With r²SCAN, we obtain for Mg5Ba5Li4K6H30 [#1] a formation energy from the elements of -0.43 eV atom⁻¹. Calculations on GaBeZnPN4 [#7] with HSE yield a formation energy from the elements of -0.74 eV atom⁻¹. Calculations on Tl6SiCS7 [#1] (no spin) with r2SCAN+rVV10 yield a formation energy from the elements of -0.39 eV atom⁻¹. With HSE06+D3, we obtain for Al2S3 [#160] a formation energy from the elements of -1.22 eV atom⁻¹. As measured, Al2S3 (P61) has a formation enthalpy of -172.9 kcal/mol (298 K, combustion microbomb calorimetry). With HSE, we obtain for Mn6SnO8 [Fm-3m] a formation energy from the elements of -1.83 eV atom⁻¹. Calculations on Ta5BiN4 [#187] with r²SCAN yield a formation energy from the elements of -0.77 eV atom⁻¹. Calculations on SnPbSrNa2TeSe3 [#160] with r2SCAN+rVV10 yield a formation energy from the elements of -1.13 eV atom⁻¹. Calculations on Na23Nb8O32 [Cm] with r²SCAN yield a formation energy from the elements of -2.41 eV atom⁻¹. Calculations on Cs3La2AuS4 [P21/m] with r2SCANh yield a formation energy from the elements of -1.82 eV atom⁻¹. With r²SCAN, we obtain for In3Pt6Ca13Ba2 [#12] a formation energy from the elements of -0.76 eV atom⁻¹. With SCAN, we obtain for Ac2MgGeO6 [R-3] a formation energy from the elements of -3.13 eV atom⁻¹. Calculations on In3Hf2Sc7Sr2C3O2 [#99] with r²SCAN yield a formation energy from the elements of -1.22 eV atom⁻¹. Calculations on Mg16TcAs7N24 [P1] with r2SCANh yield a formation energy from the elements of -0.60 eV atom⁻¹. Calculations on ordered Mg0.8Cd0.2S [#87] with HSE06+D3 yield a formation energy from the elements of -1.50 eV atom⁻¹. Calculations on SnTi2SeS4 [#14] with r2SCAN+rVV10 yield a formation energy from the elements of -1.24 eV atom⁻¹. With r2SCAN+rVV10, we obtain for PdBa2O3 [#71] a formation energy from the elements of -2.26 eV atom⁻¹. With r2SCAN+rVV10, we obtain for Ta3AsSe [I4mm] a formation energy from the elements of -0.53 eV atom⁻¹. Calculations on Sr2TeS [R-3m] with r2SCAN+rVV10 yield a formation energy from the elements of -2.22 eV atom⁻¹. Calculations on ThGaSe3 [#148] with r2SCAN+D4 yield a formation energy from the elements of -1.30 eV atom⁻¹. With r²SCAN, we obtain for Zn2Pt4K [#123] a formation energy from the elements of -0.29 eV atom⁻¹. Calculations on NaK3Ge4O6 [#146] with r²SCAN yield a formation energy from the elements of -1.57 eV atom⁻¹. Calculations on SnBiTe3 [#160] with r2SCAN+rVV10 yield a formation energy from the elements of -0.23 eV atom⁻¹. With r2SCAN+D4, we obtain for zeta-V2O5 a formation energy from the elements of -2.45 eV atom⁻¹. Measurements on V2O5 (Pmmn) find a formation enthalpy of -1559 kJ/mol (298 K). Calculations on Na2Ba3Ca5B6N12 [R-3m] with HSE yield a formation energy from the elements of -1.05 eV atom⁻¹.